First-principles data

Within DFT-r2SCAN, a Zn atom (with a share of the trapped electrons; neighbours O at 2.02, 2.03 and 2.07 Å; nearest metal Ga at 2.63 Å; 1.59 Å from the defect) at an O vacancy holding one H (charge -1; as H on metal; the missing O was bonded to 1 Ga and 2 Zn; nearest metals Zn at 1.3 Å, Zn at 1.6 Å, Ga at 1.7 Å, In at 3.1 Å and Zn at 3.5 Å) in amorphous InGaZnO4 of low density (5.24 g/cm³) (remark: such values missed their lab check; a learned potential made the glass; metals trap two of the electrons, and in HSE06 such forms are almost never as stable as charge +1) is found to have a ⁶⁷Zn quadrupolar coupling constant C_Q of -14.5 MHz and an EFG tensor asymmetry of 0.48.